First-principles data

Cd3 S3 Se1 Zn1 (Amm2) was studied in r2SCAN, where its average electron effective mass equals 0.14 m_e.